{"formula": "amorphous indium zinc oxide with an atomic In:Zn ratio of 2:1", "case": "O atom (bonded to 3 In and 1 Zn at 2.02 to 2.22 Å), defect-free, quenched sample 5", "xc": "r2SCAN with semicore states", "remark": "such values missed their lab check; a learned potential made the glass; the sign means little, as η is near 1", "quadrupole coupling C_Q of ¹⁷O [MHz]": 1.71}
{"formula": "cyclo[CH(SiI3)CHCHCHCH]/HfSi(210) (Si termination, b < c < a)", "xc": "rev-vdW-DF2", "shortest bond from adsorbate Si to surface Si [Å]": 2.44, "shortest bond from adsorbate I to surface Hf [Å]": 2.92, "shortest bond from adsorbate C to surface Hf [Å]": 2.62, "longest I-Si bond length within the adsorbate [Å]": 2.93, "Si-C bond length within the adsorbate [Å]": 1.99, "longest C-C bond length within the adsorbate [Å]": 1.50}
{"formula": "bare (001) surface of C54-TiSi2", "case": "N atom (in C6H18N3Ti; bonded to 2 C and Ti, and to Ti of the surface; one of 2 alike) of reacted TiCp(NMe2)3 (split into C6H18N3Ti (on Si and Ti) and C5H5 (on Ti)), coverage 0.64 per nm²", "xc": "RPBE ΔSCF on r2SCAN+rVV10 geometries", "remark": "not checked against measurements; the thin slab distorts; the surface is metastable, as it has a lower form; other products may be lower", "core-level N 1s binding-energy shift (relative to N bonded to 2 C and Ti in gaseous TiCp(NMe2)3, after adding the adsorbate-free surface's work function) [eV]": -0.73}
{"formula": "hydroxylated monoclinic HfO2(-111), with 2.3 terminal OH and 2.3 bridging OH per nm²", "case": "band of the bend of OH bonded to two Hf (the 2nd highest in wavenumber of 3 such; one mode per cell) at the reacting site after the step O-H* + Si2Cl6 → O-Si(SiCl3)Cl2* + HCl (SiCl3 = trichlorosilyl), 1.3 nm² cell", "xc": "rev-vdW-DF2", "remark": "such values missed their lab check in r2SCAN+rVV10; the product may have lower forms", "harmonic wavenumber [cm-1]": 973}
{"formula": "F-for-O substitution in amorphous Ga-Zn oxide with 5 Ga to every 1 Zn", "case": "at an O site originally bonded to Ga at 1.81 Å, Ga at 1.92 Å, Zn at 2.02 Å, Fermi level at the conduction band minimum, against ½F2 and ½O2", "xc": "r2SCAN meta-GGA", "remark": "a learned potential made the glass; not checked against measurements; one site in one model; the ion has left its site, so it's more like an interstitial near a neutral vacancy", "formation energy (charge -1) [eV]": 0.63}
{"formula": "amorphous InGaZnO4", "case": "interstitial H (charge 0; as H on metal; nearest metals Zn at 1.7 Å, Zn at 2.0 Å, Ga at 2.7 Å, Zn at 2.9 Å and In at 3.2 Å)", "xc": "HSE06 hybrid DFT", "remark": "not checked against measurements; a learned potential made the glass", "energy relative to the mean of the two neighbouring charge states (positive if this form is never stable, counting only the hydride at -1) [eV]": 2.07}
{"formula": "transition state of the gas-phase ligand exchange Mo(CH2CHCH2)Cp(CO)2 + BCl3 → MoCpCl(CO)2 + BCl2CH2CHCH2", "case": "singlet path, step 2 of 2", "xc": "ωB97X-D3(BJ)", "Mo-C distance (bond that the reaction breaks) [Å]": 2.58, "Mo-C Mayer bond order (bond that the reaction breaks)": 0.79, "B-Cl distance (bond that the reaction breaks) [Å]": 3.62, "B-Cl Mayer bond order (bond that the reaction breaks)": 0.04, "Mo-Cl distance (bond that the reaction forms) [Å]": 2.50, "Mo-Cl Mayer bond order (bond that the reaction forms)": 0.82}
{"formula": "tungsten disilicide", "sg": "I4/mmm", "case": "0.2 at.% excess Si", "xc": "r2SCAN + transition-state theory with r2SCAN vibrations", "remark": "this method missed its lab check on diffusion in compounds; may not be converged with the cell's size; a lower path may exist", "Arrhenius activation energy at 300 °C of the net-transport (not tracer) diffusivity of Si (along c) [eV]": 4.31, "log10 of the net-transport (not tracer) diffusivity of Si in cm²/s at 100 °C (along c)": -57.6, "log10 of the net-transport (not tracer) diffusivity of Si in cm²/s at 300 °C (along c)": -37.3, "log10 of the net-transport (not tracer) diffusivity of Si in cm²/s at 400 °C (along c)": -31.7, "prefactor of the net-transport (not tracer) diffusivity of Si (along c) [cm²/s]": 4, "activation volume of the net-transport (not tracer) diffusivity of Si (along c) [atomic volumes]": 1.52}
{"formula": "nickel monosilicide", "sg": "Pnma", "case": "freestanding 3-nm-thick (010)-oriented thin film, 18 atomic layers, with 3.5 H atoms/nm² adsorbed in an ordered layer on the top face", "xc": "PBEsol on rescaled r2SCAN geometries", "remark": "not checked against measurements", "adsorption energy per H atom (against ½ H2, negative if bound, without zero-point energy) [eV]": -0.47}
{"formula": "reaction NH3(a) + Br(a) → NH2(a) + HBr(a) on Sc/Si-terminated (010) ScSi (axis setting c < a < b)", "xc": "optB88-vdW//rev-vdW-DF2", "remark": "the same calculation in rev-vdW-DF2 missed its lab check; a lower minimum lies just before the saddle", "activation barrier from the separately adsorbed reactants [eV]": 2.51}
{"formula": "monoclinic (P21/c) ZrO2", "case": "clamped to the polar phase's (101) plane at -1% biaxial strain, in its own lowest orientation", "xc": "r2SCAN meta-GGA", "remark": "not checked against measurements; the monoclinic phase is strongly distorted", "energy relative to the polar Pca21 film [meV per formula unit]": 38.1}
{"formula": "silicon adatom on tungsten (100)", "xc": "r2SCAN+rVV10", "remark": "the slab's magnetism may be an artefact", "distance to the nearest W atom (at the easiest hop's saddle) [Å]": 2.45, "height above the clean surface's outermost atom (at the easiest hop's saddle) [Å]": 1.75, "Bader charge (at the easiest hop's saddle) [e]": -0.28, "magnitude of its Hirshfeld spin moment (at the easiest hop's saddle) [μB]": 0.00}
{"formula": "4H-silicon carbide", "case": "complex formed by vanadium replacing silicon and fluorine in an interstitial position, 4H polytype, charge +2, on the Si site with 4 C at 1.88 to 1.89 Å, atom: F with 1 C at 1.46 Å and 1 V at 1.88 Å, part of the defect", "xc": "r2SCAN meta-GGA", "Bader charge of F (ground state) [e]": -0.70}
{"formula": "lithium- and tantalum-codoped wurtzite GaN, with 12.5% and 12.5% of cation sites occupied, respectively", "case": "stress-free, one quasi-random Ga36Li6Ta6N48 cell, lowest unconstrained path found for polarization reversal in 48 formula units", "xc": "HSE06 on r2SCAN+rVV10 geometries", "calculated band gap (at the transition state) [eV]": 1.48}
{"formula": "HZO", "sg": "Pc", "case": "complex formed by lanthanum replacing hafnium and hydrogen in an interstitial position (La(Hf)–H(i)), polar orthorhombic phase, Hf and Zr in alternate (001) planes, charge -1, spin 1/2, about C1 symmetry, nucleus: Zr with 7 O at 2.03 to 2.30 Å, 3.53 Å from the atom with the most spin", "xc": "HSE06 hybrid DFT", "remark": "not checked against measurements; this charge is never the stable one; the sign means little, as η is near 1", "quadrupole coupling eQVzz/h of ⁹¹Zr [MHz]": 21.8, "field-gradient asymmetry η": 0.99}
{"formula": "gas-phase ion-pair formation e⁻ + AlCl2(NMe2) → AlCl2⁻ + NMe2⁺ (rearranged) + e⁻", "xc": "PBE0-D3(BJ)//ωB97X-D3(BJ)", "remark": "not checked against measurements", "thermochemical threshold energy at 0 K [eV]": 7.44}
{"formula": "MoSi2", "sg": "I4/mmm", "case": "B trapped at a vacancy of Mo, B next to 4 Si and 3 Mo, including the vacancy's formation, B taken from α-rhombohedral B, removed Mo referred to the pure element", "xc": "RPBE on rescaled r2SCAN geometries", "remark": "not checked against measurements; vacancy energies converge slowly with the cell's size in this crystal", "solution energy (without zero-point energy) [eV]": 5.02}
{"formula": "bare hexagonal La2O3(0001)", "case": "C atom (bonded to H, O and 2 C) of intact adsorbed iPrOH, coverage 0.83 per nm²", "xc": "r2SCAN ΔSCF on r2SCAN+rVV10 geometries", "remark": "not checked against measurements", "initial-state part of the C 1s shift (relative to C bonded to H, O and 2 C in gaseous iPrOH) [eV]": 0.12}
{"formula": "reaction Ti(CH3CH(CH3)O)2* + H* → Ti(CH3CH(CH3)O)* + CH3CH(CH3)OH* on Si/Ti-terminated Ti5Si3(0001)", "xc": "rev-vdW-DF2", "remark": "this method missed its lab check; the program warned about an electronic state", "activation barrier from the separately adsorbed reactants [eV]": 3.18}
{"formula": "argutite (germanium dioxide)", "case": "complex formed by nitrogen replacing oxygen and nitrogen replacing oxygen (N(O)–N(O)), in its lowest form at each charge", "xc": "r2SCAN meta-GGA", "remark": "not checked against measurements", "relaxation volume (charge -1, Fermi level at the valence band top) [Å³]": 4.8, "relaxation volume (charge -1, Fermi level at the conduction band bottom) [Å³]": -3.4}
{"formula": "CH3CH(CH3)NCHCNC(CH3)CH3* → CH3CH(CH2)NCHCNC(CH3)CH3* + H* on Co/Si-terminated CoSi2(110)", "xc": "harmonic transition-state theory on r2SCAN+rVV10//rev-vdW-DF2", "remark": "the same calculation in rev-vdW-DF2 missed its lab check on barriers", "log10 of the forward rate constant in s⁻¹ (200 °C)": 4.6, "log10 of the forward rate constant in s⁻¹ (300 °C)": 6.0, "log10 of the forward rate constant in s⁻¹ (400 °C)": 6.9, "log10 of the backward rate constant in s⁻¹ (300 °C, per site at unit coverages)": 4.6}
{"formula": "α-gallium nitride", "case": "complex formed by calcium replacing gallium and iron replacing gallium (Ca(Ga)–Fe(Ga)), charge 0, spin 2, about Cs symmetry, nucleus: Ga with 4 N at 1.94 to 1.97 Å, 3.16 Å from the atom with the most spin, mean of 2 alike", "xc": "HSE06 hybrid DFT", "remark": "the isotropic part lacks core polarization", "principal ⁶⁹Ga hyperfine value (smallest in size) [MHz]": 8.46, "principal ⁶⁹Ga hyperfine value (middle in size) [MHz]": 9.30, "principal ⁶⁹Ga hyperfine value (largest in size) [MHz]": 12.4}
{"formula": "α-cristobalite SiO2 (101) with silanol number αOH = 4.9 nm⁻² (single silanols)", "case": "surface O atom (bonded to H and Si, and to Mn of the adsorbate; level with the adsorbate-free surface's top heavy atom) beside the adsorbed product of the step O-Mn(EtCp)* + H2S → O-Mn(SH)* + EtCpH (earlier: Mn(EtCp)2 binds at O-H and loses EtCp as EtCpH), coverage 0.61 per nm²", "xc": "r2SCAN on r2SCAN+rVV10 geometries", "remark": "the product may have lower forms", "Bader charge of O (ground state) [e]": -1.49, "Bader charge of O (with the core hole, counting its charge) [e]": -0.91}
{"formula": "elementary step *O2 → 2 *O on Rh(211) in the presence of 1.7 adsorbed EtCp per nm²", "case": "1.78 nm² cell", "xc": "harmonic transition-state theory on optB88-vdW//rev-vdW-DF2", "remark": "the same calculation in rev-vdW-DF2 missed its lab check on clean surfaces' barriers", "log10 of the backward rate constant in s⁻¹ (300 °C, per site at unit coverages)": -11.5}